| formula | symmetry | system | functional | result |
|---|---|---|---|---|
| tetragonal MgPbBi₂ | No. 123 | - | optB88-vdW | E_form 0.0 eV atom⁻¹ |
| BeCu2GeS4 | I-4 | -1% biaxial strain in the (001) plane | hybrid DFT (HSE06) | lattice strain perpendicular to the (001) planes 1.070 % |